At the DFT (r2SCAN) level, Y2ScRu2 [No. 71] shows an average interband dielectric loss factor ε″ over the 800–2500 nm band of 36.

According to r²SCAN+rVV10, C24H31BN9Tl [No. 160] has an average volume per atom of 9.7 Å^3/atom.

According to r²SCAN+U shifted to the HSE06 gap, Ca3CoNb2O9 [No. 14] has a zero-frequency electronic refractive index of 2.14, a high-frequency relative permittivity of 4.57, a 589 nm refractive index of 2.21, a long-wavelength birefringence of 0.022, an optical anisotropy Δn (589 nm) of 0.026 and a constringence of 23.

According to DFT (r2SCAN), Ir2ZnSi [No. 63] has an unscreened Drude ħω_p of 5.47 eV, a lowest bare plasma energy over all polarisations of 2.92 eV, a lowest volume plasmon energy E_p of 22.71 eV, a solar-weighted absorptance of an optically thick sample of 43 %, a fraction of daylight transmitted by a 10-nm-thick film of 29 % and a width of the hyperbolic frequency range of 0.00 eV.

At the r²SCAN+U level, Mg2CrWO6 [No. 14] shows an effective mass m_n* for electrons 11° away from the c axis of 0.77 m0, an electron effective mass along b of 1.1 m0 and an electron effective mass at 11° from the normal to the bc plane of 2.1 m0.

According to hybrid DFT (HSE06), KSrVCl6 [No. 163] has a calculated band gap E_g of 3.07 eV.

At the DFT (r2SCAN) level, BaPtZnGa [No. 160] shows a bandgap calculated with spin–orbit coupling (SOC) of 0.00 eV.

At the DFT (r2SCAN) level, La2NiAl7Ge4 [No. 113] shows a worst-axis ρ_0λ of 156 ×10⁻¹⁶ Ω m².

At the DFT (r2SCAN) level, BaPdPt [No. 74] shows a G-modulus of 33.9 GPa, a modulus of elasticity of 91.2 GPa, a ν of 0.34, a crystal density of 11.4 g/cm3, a bulk modulus of 97.9 GPa and an A^U of 0.29.

According to DFT (r2SCAN), Ca2Rh4Sn3Sb [No. 115] has a closest Rh–Sn contact distance of 2.60 Å, a closest Rh–Sb contact distance of 2.62 Å and a closest Ca–Sn contact distance of 3.40 Å.

At the DFT (r2SCAN) level, CaIr3Ge7 [No. 167] shows a DOS(E_F) of 0.26 per eV per atom.

According to DFT (r2SCAN), Ca2PtGa6 [No. 164] has a G-modulus of 29.1 GPa, a modulus of elasticity of 77.4 GPa, a ν of 0.33, a crystal density of 6.78 g/cm3, a bulk modulus of 75.1 GPa and an A^U of 0.05.